[DFT-r2SCAN] InGaS₂ (I4/mcm): electrons per atom (filled shells, In 5s) = 1.6, band centre from the valence band top (filled shells, In 5s) = -3.28 eV, electrons per atom (filled shells, In 5p) = 1.1, electrons per atom (filled shells, Ga 4s) = 0.9, band centre from the valence band top (filled shells, Ga 4s) = -7.77 eV, electrons per atom (filled shells, Ga 4p) = 1.7
[r2SCAN+rVV10] Nd₂TeS₂ (P-3m1): electrons per atom (filled shells, Nd 5d) = 1.8, electrons per atom (filled shells, Te 5s) = 1.7, band centre from the valence band top (filled shells, Te 5s) = -10.09 eV, electrons per atom (filled shells, Te 5p) = 4.7, band centre from the valence band top (filled shells, Te 5p) = -1.57 eV, electrons per atom (filled shells, S 3p) = 4.7
[r2SCAN+rVV10] BaCaRh₂Si₂ (P4mm): electrons per atom (filled shells, Ba 5p) = 6.0, band centre from the Fermi level (filled shells, Ba 5p) = -13.95 eV, electrons per atom (filled shells, Rh 4d) = 8.5, band centre from the Fermi level (filled shells, Rh 4d) = -3.40 eV, electrons per atom (filled shells, Si 3p) = 3.1, band centre from the Fermi level (filled shells, Si 3p) = -3.23 eV
[r2SCAN+rVV10] RbInGeTe3 (Cmcm): electrons per atom (filled shells, Rb 4p) = 6.0, band centre from the valence band top (filled shells, Rb 4p) = -11.63 eV, electrons per atom (filled shells, In 5s) = 1.1, band centre from the valence band top (filled shells, In 5s) = -6.29 eV, electrons per atom (filled shells, In 5p) = 1.8, electrons per atom (filled shells, Ge 4s) = 1.9
[DFT-r2SCAN] K₂CdTl₃ (Cm): electrons per atom (filled shells, Tl 6p) = 2.2, band centre from the Fermi level (filled shells, Tl 6p) = -1.93 eV
[DFT-r2SCAN] Ni12As5 (I4/m): electrons per atom (filled shells, Ni 3d) = 8.9, band centre from the Fermi level (filled shells, Ni 3d) = -2.17 eV, electrons per atom (filled shells, As 4s) = 1.6, band centre from the Fermi level (filled shells, As 4s) = -13.00 eV, electrons per atom (filled shells, As 4p) = 3.8, band centre from the Fermi level (filled shells, As 4p) = -5.62 eV
[DFT-r2SCAN] CsCrO₃Cl (Pnma): electrons per atom (filled shells, O 2p) = 4.6, band centre from the valence band top (filled shells, O 2p) = -1.81 eV
[r2SCAN+rVV10] C₃₀H₁₂F₆N₂O₂S₄ (P-1): electrons per atom (filled shells, N 2p) = 3.5, band centre from the valence band top (filled shells, N 2p) = -3.83 eV, electrons per atom (filled shells, S 3p) = 3.7, band centre from the valence band top (filled shells, S 3p) = -3.88 eV, electrons per atom (filled shells, F 2p) = 5.1, band centre from the valence band top (filled shells, F 2p) = -6.17 eV
[DFT-r2SCAN] Cs₂U₂W₂O₁₃ (P-1): electrons per atom (filled shells, Cs 5p) = 6.0, band centre from the valence band top (filled shells, Cs 5p) = -5.99 eV, electrons per atom (filled shells, U 6d) = 1.7, band centre from the valence band top (filled shells, U 6d) = -3.15 eV, electrons per atom (filled shells, U 5f) = 2.6, band centre from the valence band top (filled shells, U 5f) = -1.58 eV
[r2SCAN+rVV10] Ag₄Bi₃GeTe₈ (R-3m): electrons per atom (filled shells, Ag 4d) = 9.9, band centre from the Fermi level (filled shells, Ag 4d) = -4.21 eV, electrons per atom (filled shells, Bi 6s) = 2.0, band centre from the Fermi level (filled shells, Bi 6s) = -10.96 eV, electrons per atom (filled shells, Bi 6p) = 2.6, electrons per atom (filled shells, Ge 4s) = 1.9
[DFT-r2SCAN] CaRuO₄ (Pbcn): electrons per atom (filled shells, Ru 4d) = 5.4, band centre from the valence band top (filled shells, Ru 4d) = -5.26 eV, electrons per atom (filled shells, O 2p) = 4.9, band centre from the valence band top (filled shells, O 2p) = -3.45 eV
[DFT-r2SCAN] Sc₈C₃OSe₄ (R-3m): electrons per atom (filled shells, Sc 3d) = 1.7, band centre from the Fermi level (filled shells, Sc 3d) = -3.21 eV, electrons per atom (filled shells, C 2p) = 3.5, band centre from the Fermi level (filled shells, C 2p) = -2.56 eV, electrons per atom (filled shells, O 2p) = 5.0, band centre from the Fermi level (filled shells, O 2p) = -5.92 eV
[DFT-r2SCAN] K₂CdCr₂O₈·2H₂O (P-1): electrons per atom (filled shells, K 3p) = 6.0, band centre from the valence band top (filled shells, K 3p) = -10.79 eV, electrons per atom (filled shells, Cd 4d) = 9.9, band centre from the valence band top (filled shells, Cd 4d) = -5.88 eV, electrons per atom (filled shells, Cr 3d) = 3.9, band centre from the valence band top (filled shells, Cr 3d) = -3.44 eV
[DFT-r2SCAN] NaGe(CO3)(PO4) (P21/m): electrons per atom (filled shells, Ge 4s) = 0.6, band centre from the valence band top (filled shells, Ge 4s) = -9.11 eV, electrons per atom (filled shells, Ge 4p) = 1.0, band centre from the valence band top (filled shells, Ge 4p) = -6.17 eV, electrons per atom (filled shells, C 2p) = 1.4, band centre from the valence band top (filled shells, C 2p) = -5.06 eV
[DFT-r2SCAN] Y₂GaAl₃ (Pmm2): electrons per atom (filled shells, Al 3p) = 2.2, band centre from the Fermi level (filled shells, Al 3p) = -2.88 eV
[DFT-r2SCAN] Ba8RhPtAg2 (P2/m): electrons per atom (filled shells, Ba 5p) = 6.0, band centre from the Fermi level (filled shells, Ba 5p) = -14.39 eV, electrons per atom (filled shells, Rh 4d) = 9.1, band centre from the Fermi level (filled shells, Rh 4d) = -1.82 eV, electrons per atom (filled shells, Pt 5d) = 9.5, band centre from the Fermi level (filled shells, Pt 5d) = -3.03 eV